Calculated properties

compound, symmetry, system, theory, remark, isotropic ¹⁷⁷Hf hyperfine coupling a [MHz], axial ¹⁷⁷Hf hyperfine coupling b (A∥ = a + 2b) [MHz]
monoclinic hafnium oxide, #14, "(Nb_{Hf} + H_{i}) complex, charge +1, spin 1/2, about C1 symmetry, nucleus: Hf with 7 O at 2.04 to 2.24 Å, 3.41 Å from the atom with the most spin", HSE06 hybrid DFT, hardly checked against measurements for such a metal; the isotropic part lacks core polarization, 8.19, 0.25